DFT results

1. Zr(NMe2)4 adsorbed on α-quartz SiO2(0001) with 9.7 geminal silanols per nm², coverage 0.70 per nm², intact: HSE06-D3//r²SCAN+rVV10 (remark: the same calculation in r2SCAN+rVV10 missed its lab check; at best metastable, as a reacted form is lower in r2SCAN+rVV10) adsorption energy (negative if bound) -0.77 eV
2. Pt(MeCp)Me3 adsorbed on fluorinated monoclinic HfO2(-111), with 18.3 F per nm², coverage 0.76 per nm², intact: RPBE-D3//r²SCAN+rVV10 (remark: not checked against measurements; the surface is metastable, as it has a lower form; a bond of the surface opens) adsorption energy (negative if bound) -0.62 eV
3. CH₃F adsorbed on Cl-terminated Si(100)-(2×1) with one Cl per dimer atom, coverage 0.85 per nm², intact: r²SCAN+rVV10 (remark: not checked against measurements) adsorption energy (negative if bound) -0.17 eV
4. F₂ on fluorinated α-Al₂O₃(0001) with 15.3 bridging F/nm², coverage 0.73 per nm², intact: RPBE-D3//r²SCAN+rVV10 (remark: not checked against measurements) adsorption energy (negative if bound) -0.05 eV